Calculated properties

crystal  symmetry  functional  result
C9H8ClCoN3O3  Cc  r²SCAN+rVV10 shifted to the HSE06 gap  E_onset (direct absorption, α = 1/μm) 3.57 eV; theoretical energy difference ΔE (absorption onset minus band gap) 0.02 eV; E_onset (direct absorption, α = 10/μm) 3.92 eV; direct optical absorption coefficient α at λ = 589 nm 0.00 per μm; ideal solar conversion efficiency of a 0.5 micron thick PV cell without phonon-assisted absorption 1.0 %
Li3La3InSi2  P-62m  r2SCAN meta-GGA  absorption cross section per particle volume (C_abs/V) for a small sphere immersed in water, 400 to 700 nm 16 μm²/μm³; absorption cross section per particle volume (C_abs/V) for a small sphere immersed in water, 700 to 1350 nm 4.6 μm²/μm³
ordered Cs₂Mg₀.₅Cd₀.₅Pb  C2/m, #12  HSE06 hybrid DFT  theoretical min. direct gap 0.50 eV; theoretical band gap with SOC 0.35 eV; theoretical minimum direct band gap with spin-orbit coupling 0.62 eV
NaNiAlF₆  P4₂nm, #102  r²SCAN+U  ΔH_f -3.16 eV per atom
LaScIn₆  P4/mmm, #123  r2SCAN meta-GGA  main component V_zz of the EFG tensor at La 3.66 ×10²¹ V/m²; η of the EFG at La 0.00; magnitude of C_Q(La) 18.2 MHz; highest La NQR frequency 3.90 MHz; main component V_zz of the EFG tensor at Sc -1.14 ×10²¹ V/m²; η of the EFG at Sc 0.00
Ir₂Zn₅  C2/c, #15  r2SCAN meta-GGA  second-order elastic constant C11 175 GPa; second-order elastic constant C12 79.9 GPa; second-order elastic constant C13 77.2 GPa; second-order elastic constant C22 183 GPa; second-order elastic constant C23 125 GPa; second-order elastic constant C33 232 GPa
MnRhAl₂  P4/mmm, #123  r2SCAN meta-GGA  Mn 3d PDOS at E_F (states/eV/Mn atom) 0.67; Rh 4d PDOS at E_F (states/eV/Rh atom) 0.30; Al 3p PDOS at E_F (states/eV/Al atom) 0.14
Tl₃Y₂BiS₆  C2/m, #12  r²SCAN+rVV10 shifted to the HSE06 gap  refractive index n along [010] at λ = 589 nm 3.17; n (λ = 589 nm, E at 31° to a) 3.20; refractive index (589 nm, 14° from c) 3.25
C₁₀H₈N₄O₂  P2₁/c, #14  HSE06 hybrid DFT  theoretical min. direct gap 2.32 eV; theoretical band gap with SOC 2.29 eV
Fr2KZnF6  Fm-3m  r2SCAN meta-GGA  ε″ (interband, 3 eV) 0.00; ε″ (interband, 5 eV) 0.00
NaCa₂ReO₆  P2₁/c, #14  r2SCAN meta-GGA  n-type DOS effective mass 1.8 m0; effective density of states at the conduction band edge at room temperature 5.8e+19 per cm³; energy distance from the lowest conduction band to the next 0.15 eV; hole eff. mass 21 m0; hole density-of-states effective mass 29 m0; VB effective density of states at room temperature 4e+21 per cm³
YbCr₂Al₂₀  Fd3̄m, #227  r2SCAN meta-GGA  second-order elastic constant C11 162 GPa; second-order elastic constant C12 55.8 GPa; second-order elastic constant C44 63.8 GPa
Ca₄Al₅  P6₃/mmc, #194  r2SCAN meta-GGA  atomic volume 25.2 Å³/atom
CaSiN₂  P2₁/c, #14  r2SCAN meta-GGA  energy above the hull (EAH) 25 meV/atom; crystal binding energy relative to isolated atoms 5.51 eV per atom; mass per unit volume 3.18 g/cm3
Ca₂CdCl₆  C2/m, #12  r²SCAN+rVV10  hole density-of-states effective mass 7.8 m0; VB effective density of states at room temperature 5.4e+20 per cm³; valence-band separation E_v1 − E_v2 0.02 eV
Pd₃Ag  Pmm2, #25  r2SCAN meta-GGA  unscreened intraband plasma energy 5.02 eV; smallest eigenvalue of the unscreened plasma frequency tensor 3.65 eV; lowest plasmon excitation energy 7.53 eV; plasmonic figure of merit −ε′/ε″ at 633 nm 0.51; solar-weighted absorptance of an optically thick sample 32 %; daylight transmission at 10 nm thickness 26 %
Mg₄Ir₇As₆  Im3̄m, #229  r2SCAN meta-GGA  wavelength at the reflectance minimum 460 nm; reflectivity at the dip 40 %
ScAsO₄  Cmcm, #63  r2SCAN meta-GGA  rigidity modulus 52.4 GPa; E 131 GPa; Poisson's ratio 0.25; mass per unit volume 3.99 g/cm3; hydrostatic bulk modulus 79.7 GPa; Ranganathan–Ostoja-Starzewski anisotropy index 0.92
elpasolite Cs₂NaLuCl₆  Fm3̄m, #225  r²SCAN+rVV10  shortest Lu–Cl distance 2.57 Å; shortest Na–Cl distance 2.71 Å; shortest Cs–Cl distance 3.73 Å
Cs₂ScF₅  P4/mmm, #123  r2SCAN meta-GGA  conduction-band effective mass parallel to the ab plane 28 m0; m_e* along c 1.6 m0
Cs₅RbCl₆  C2/m, #12  r²SCAN+rVV10  average partial charge on cesium by Bader partitioning 0.85 e; average partial charge on rubidium by Bader partitioning 0.86 e; average partial charge on chlorine by Bader partitioning -0.85 e
Co₂NiZnC  P4/mmm, #123  r2SCAN meta-GGA  main component V_zz of the EFG tensor at C -0.04 ×10²¹ V/m²; η of the EFG at C 0.00
Tl₂FeF₅  P4/mmm, #123  r²SCAN+U  energy offset ΔE to the next same-spin valence band 0.22 eV
Sr4MgZn2  R-3m  r2SCAN meta-GGA  shortest Sr–Zn distance 3.37 Å; shortest Sr–Mg distance 3.46 Å